Relaxed structures from a DFT study of Hf on Ga's site in Ga7AlAs8 (F-43m)

They can include metastable forms and reference structures, such as a clean host or a free molecule. Learned potentials proposed many of the starting structures, and made any amorphous part.

A periodic cell (Al4As32Ga27Hf, charge -1, net moment 2 μB), relaxed in HSE06:
64
Lattice="0 11.3396 0 -11.3396 0 0 0 0 11.3396" pbc="T T T"
Ga -5.66 5.657 0
As -9.801 4.356 1.298
As -7.076 1.402 1.411
As -1.474 1.357 1.379
As -4.243 4.246 1.41
As -7.067 7.097 1.403
As -1.411 7.073 1.412
As -9.916 9.916 1.412
As -4.268 9.893 1.391
Ga -5.662 2.828 2.825
Hf -11.288 2.856 2.795
Ga -8.467 5.696 2.837
Ga -2.849 5.672 2.848
Ga -11.332 8.495 2.828
Ga -5.656 8.49 2.828
Ga -8.48 11.305 2.843
Ga -2.869 11.306 2.81
As -4.255 1.408 4.247
As -7.058 9.895 4.244
As -1.41 9.924 4.238
As -9.852 1.349 4.307
As -7.076 4.242 4.253
As -1.47 4.277 4.295
As -9.927 7.074 4.254
As -4.26 7.091 4.255
Ga -8.479 2.811 5.691
Ga -2.866 2.845 5.685
Al -5.67 5.662 5.664
Ga -0.025 5.664 5.685
Ga -8.508 8.496 5.657
Ga -2.823 8.505 5.658
Al -11.331 11.319 5.676
Ga -5.661 11.328 5.667
As -7.058 1.41 7.101
As -1.409 1.419 7.072
As -9.916 4.244 7.078
As -4.266 4.263 7.099
As -7.085 7.083 7.076
As -1.413 7.103 7.095
As -9.919 9.909 7.083
As -4.24 9.914 7.082
Ga -11.33 2.828 8.499
Ga -5.655 2.829 8.502
Ga -8.505 5.662 8.492
Ga -2.825 5.664 8.503
Ga -11.333 8.502 8.493
Ga -5.665 8.499 8.496
Ga -8.51 11.336 8.497
Ga -2.822 11.338 8.49
As -9.926 1.4 9.921
As -4.26 1.402 9.902
As -1.413 4.241 9.921
As -7.066 4.252 9.898
As -9.919 7.093 9.902
As -4.248 7.079 9.916
As -7.084 9.919 9.912
As -1.411 9.901 9.893
Ga -8.466 2.818 11.296
Ga -2.85 2.807 11.324
Al -11.33 5.687 11.305
Ga -8.505 8.502 11.332
Ga -2.824 8.491 11.331
Al -5.669 11.331 11.331
Ga -0.024 11.31 11.334

A periodic cell (Al4As32Ga27Hf, net moment 1 μB), relaxed in HSE06 with forces of up to 0.14 eV/Å left:
64
Lattice="0 11.3396 0 -11.3396 0 0 0 0 11.3396" pbc="T T T"
Ga -2.825 8.504 -0.001
As -1.494 1.333 1.338
As -9.831 4.322 1.345
As -7.077 1.416 1.412
As -4.252 4.257 1.411
As -7.068 7.105 1.399
As -1.412 7.085 1.415
As -9.917 9.924 1.416
As -4.272 9.903 1.402
Ga -5.665 2.838 2.829
Hf -0.03 2.84 2.818
Ga -8.459 5.704 2.832
Ga -2.867 5.703 2.838
Ga -11.337 8.506 2.828
Ga -5.666 8.501 2.831
Ga -8.469 11.315 2.837
Ga -2.873 11.301 2.825
As -4.251 1.419 4.248
As -7.078 4.256 4.25
As -9.915 7.092 4.245
As -1.411 9.928 4.243
As -9.846 1.367 4.301
As -1.492 4.329 4.334
As -4.274 7.101 4.261
As -7.06 9.909 4.255
Ga -5.655 -0.001 5.67
Ga -8.469 2.831 5.693
Ga -2.872 2.841 5.706
Ga -11.321 5.699 5.694
Al -5.676 5.67 5.671
Ga -8.502 8.511 5.665
Ga -2.829 8.51 5.659
Al -11.336 11.329 5.678
As -7.061 1.414 7.099
As -1.411 1.422 7.079
As -9.916 4.251 7.084
As -4.271 4.267 7.102
As -7.085 7.092 7.082
As -1.417 7.101 7.093
As -9.92 9.922 7.085
As -4.242 9.921 7.086
Ga -8.502 0.003 8.497
Ga -2.829 0.009 8.497
Ga -11.338 2.839 8.501
Ga -5.664 2.837 8.505
Ga -8.506 5.678 8.499
Ga -2.825 5.667 8.505
Ga -11.33 8.507 8.498
Ga -5.666 8.508 8.501
As -9.915 1.423 9.916
As -4.274 1.407 9.907
As -7.069 4.267 9.9
As -1.411 4.252 9.925
As -9.927 7.091 9.916
As -4.242 7.092 9.915
As -7.086 9.925 9.916
As -1.415 9.914 9.904
Ga -8.458 2.835 11.303
Ga -2.868 2.831 11.305
Al -11.337 5.684 11.325
Ga -5.658 5.675 11.331
Ga -8.506 8.508 11.33
Ga -11.321 11.314 11.308
Al -5.675 11.335 11.338

A periodic cell (Al4As32Ga27Hf, charge -1, net moment 2 μB), relaxed in DD-RSH-CAM with forces of up to 0.11 eV/Å left:
64
Lattice="0 11.3396 0 -11.3396 0 0 0 0 11.3396" pbc="T T T"
Ga -5.66 5.656 0
As -9.805 4.358 1.295
As -7.074 1.4 1.41
As -1.47 1.358 1.381
As -4.242 4.246 1.41
As -7.068 7.096 1.403
As -1.408 7.071 1.41
As -9.917 9.916 1.412
As -4.27 9.898 1.388
Ga -5.661 2.828 2.825
Hf -11.28 2.857 2.793
Ga -8.468 5.695 2.839
Ga -2.849 5.67 2.847
Ga -11.331 8.495 2.828
Ga -5.657 8.491 2.828
Ga -8.484 11.306 2.842
Ga -2.869 11.307 2.813
As -4.257 1.408 4.247
As -7.06 9.896 4.243
As -1.406 9.926 4.239
As -9.862 1.347 4.309
As -7.074 4.243 4.255
As -1.466 4.275 4.294
As -9.928 7.073 4.253
As -4.262 7.089 4.258
Ga -8.483 2.812 5.69
Ga -2.866 2.843 5.685
Al -5.67 5.662 5.663
Ga -0.022 5.663 5.685
Ga -8.509 8.496 5.656
Ga -2.823 8.506 5.658
Al -11.331 11.316 5.679
Ga -5.661 11.327 5.668
As -7.059 1.411 7.1
As -1.405 1.417 7.069
As -9.916 4.244 7.078
As -4.268 4.266 7.094
As -7.082 7.081 7.073
As -1.412 7.101 7.094
As -9.918 9.91 7.082
As -4.24 9.914 7.082
Ga -11.329 2.828 8.499
Ga -5.656 2.828 8.502
Ga -8.506 5.662 8.492
Ga -2.825 5.663 8.503
Ga -11.332 8.502 8.493
Ga -5.664 8.499 8.496
Ga -8.51 11.337 8.497
Ga -2.821 11.338 8.489
As -9.927 1.4 9.921
As -4.262 1.399 9.905
As -1.41 4.242 9.922
As -7.067 4.253 9.898
As -9.922 7.09 9.905
As -4.248 7.079 9.916
As -7.081 9.922 9.914
As -1.411 9.902 9.895
Ga -8.466 2.816 11.296
Ga -2.85 2.807 11.326
Al -11.333 5.687 11.305
Ga -8.506 8.503 11.332
Ga -2.823 8.491 11.331
Al -5.67 11.331 11.332
Ga -0.021 11.31 11.334

A periodic cell (Al4As32Ga27Hf, net moment 1 μB), relaxed in DD-RSH-CAM with forces of up to 0.15 eV/Å left:
64
Lattice="0 11.3396 0 -11.3396 0 0 0 0 11.3396" pbc="T T T"
Al -5.677 11.334 -0.001
As -1.491 1.334 1.342
As -9.836 4.323 1.344
As -7.075 1.414 1.411
As -4.252 4.257 1.411
As -7.069 7.104 1.399
As -1.409 7.083 1.413
As -9.917 9.925 1.416
As -4.274 9.906 1.398
Ga -5.664 2.837 2.829
Hf -0.031 2.843 2.813
Ga -8.461 5.703 2.833
Ga -2.866 5.701 2.837
Ga -11.336 8.506 2.828
Ga -5.666 8.5 2.83
Ga -8.472 11.315 2.837
Ga -2.873 11.301 2.827
As -4.25 1.42 4.248
As -9.915 7.092 4.245
As -1.407 9.931 4.245
As -9.855 1.369 4.299
As -7.076 4.257 4.252
As -1.488 4.325 4.332
As -4.275 7.097 4.263
As -7.059 9.91 4.254
Ga -5.655 -0.001 5.67
Ga -8.472 2.831 5.692
Ga -2.872 2.839 5.706
Ga -11.319 5.698 5.693
Al -5.677 5.669 5.671
Ga -8.502 8.511 5.664
Ga -2.828 8.51 5.659
Al -11.336 11.328 5.678
As -7.061 1.414 7.099
As -1.407 1.42 7.076
As -9.917 4.25 7.084
As -4.273 4.271 7.099
As -7.083 7.09 7.079
As -1.417 7.1 7.092
As -9.922 9.925 7.083
As -4.241 9.921 7.086
Ga -8.503 0.004 8.497
Ga -2.829 0.009 8.498
Ga -11.337 2.839 8.501
Ga -5.664 2.837 8.506
Ga -8.507 5.677 8.499
Ga -2.825 5.667 8.505
Ga -11.33 8.507 8.498
Ga -5.666 8.507 8.501
As -9.916 1.424 9.915
As -4.275 1.405 9.912
As -7.07 4.267 9.901
As -1.408 4.254 9.926
As -9.93 7.088 9.919
As -4.242 7.092 9.915
As -7.084 9.928 9.918
As -1.415 9.915 9.905
Ga -8.46 2.833 11.304
Ga -2.866 2.832 11.307
Ga -5.658 5.675 11.331
Al 0.001 5.684 11.325
Ga -8.507 8.508 11.331
Ga -2.825 8.503 11.338
Ga -11.319 11.315 11.309

A periodic cell (Al4As32Ga27Hf, charge +1), relaxed in HSE06:
64
Lattice="0 11.3396 0 -11.3396 0 0 0 0 11.3396" pbc="T T T"
Al -5.671 11.329 0.001
As -1.491 1.345 1.319
As -7.073 1.419 1.41
As -4.258 4.249 1.419
As -9.887 4.28 1.389
As -7.078 7.092 1.404
As -1.409 7.095 1.412
As -9.917 9.908 1.417
As -4.264 9.903 1.409
Ga -5.666 2.83 2.837
Ga -8.471 5.701 2.846
Ga -2.874 5.719 2.804
Ga -11.338 8.502 2.838
Ga -5.667 8.494 2.832
Ga -8.454 11.296 2.801
Ga -2.871 11.297 2.844
Hf -0.036 2.782 2.885
As -7.073 4.258 4.248
As -9.819 1.331 4.337
As -4.253 1.413 4.255
As -1.49 4.349 4.323
As -9.915 7.093 4.254
As -4.266 7.093 4.265
As -7.068 9.906 4.257
As -1.412 9.922 4.252
Ga -2.871 2.823 5.71
Ga -8.453 2.867 5.711
Ga -11.308 5.71 5.713
Al -5.671 5.668 5.678
Ga -8.497 8.504 5.674
Ga -2.835 8.509 5.668
Ga -5.664 11.334 5.675
Al -0.004 11.296 5.711
As -7.069 1.411 7.102
As -1.411 1.416 7.085
As -9.917 4.25 7.101
As -4.264 4.26 7.103
As -7.08 7.089 7.087
As -1.422 7.101 7.097
As -9.913 9.9 7.107
As -4.25 9.919 7.089
Ga -2.836 0 8.498
Ga -5.667 2.837 8.513
Ga 0.001 2.829 8.506
Ga -8.499 5.681 8.505
Ga -2.831 5.672 8.506
Ga -11.332 8.494 8.514
Ga -5.665 8.503 8.505
Ga -8.497 11.333 8.504
As -9.914 1.414 9.915
As -4.266 1.403 9.915
As -7.079 4.263 9.914
As -1.408 4.257 9.913
As -9.922 7.079 9.928
As -4.249 7.086 9.922
As -7.08 9.92 9.919
As -1.422 9.911 9.905
Ga -8.47 2.822 11.307
Ga -2.874 2.864 11.288
Ga -5.663 5.67 11.336
Al -0.007 5.681 11.327
Ga -8.499 8.502 11.327
Ga -2.831 8.502 11.336
Ga -11.309 11.295 11.297

A periodic cell (Al4As32Ga27Hf, charge +1), relaxed in DD-RSH-CAM:
64
Lattice="0 11.3396 0 -11.3396 0 0 0 0 11.3396" pbc="T T T"
Al -5.671 11.328 0.001
As -1.489 1.347 1.318
As -7.07 1.417 1.405
As -4.257 4.248 1.42
As -9.894 4.281 1.388
As -7.079 7.092 1.403
As -1.405 7.093 1.407
As -9.917 9.908 1.419
As -4.266 9.906 1.406
Ga -5.666 2.83 2.838
Ga -8.472 5.7 2.845
Ga -2.873 5.719 2.803
Ga -11.338 8.502 2.838
Ga -5.668 8.494 2.831
Ga -8.454 11.298 2.801
Ga -2.871 11.298 2.844
Hf -0.037 2.779 2.888
As -7.07 4.262 4.25
As -9.823 1.327 4.341
As -4.252 1.413 4.255
As -1.488 4.349 4.321
As -9.914 7.093 4.254
As -4.27 7.089 4.269
As -7.068 9.906 4.257
As -1.408 9.926 4.254
Ga -2.871 2.823 5.709
Ga -8.454 2.868 5.71
Ga -11.307 5.71 5.713
Al -5.671 5.667 5.679
Ga -8.497 8.503 5.674
Ga -2.836 8.508 5.667
Ga -5.664 11.333 5.675
Al -0.005 11.295 5.712
As -7.069 1.411 7.101
As -1.408 1.413 7.081
As -9.917 4.249 7.101
As -4.266 4.263 7.1
As -7.076 7.086 7.083
As -1.422 7.101 7.096
As -9.914 9.903 7.105
As -4.249 9.918 7.089
Ga -2.836 0.001 8.499
Ga -5.667 2.837 8.513
Ga 0.001 2.829 8.506
Ga -8.499 5.681 8.505
Ga -2.831 5.672 8.506
Ga -11.332 8.494 8.513
Ga -5.665 8.502 8.505
Ga -8.497 11.333 8.505
As -9.914 1.414 9.915
As -4.27 1.399 9.919
As -7.08 4.264 9.915
As -1.405 4.261 9.915
As -9.926 7.076 9.931
As -4.25 7.085 9.922
As -7.077 9.924 9.922
As -1.422 9.912 9.905
Ga -8.472 2.823 11.308
Ga -2.873 2.865 11.288
Ga -5.663 5.669 11.337
Al -0.008 5.681 11.327
Ga -8.499 8.502 11.326
Ga -2.831 8.502 11.335
Ga -11.307 11.295 11.297
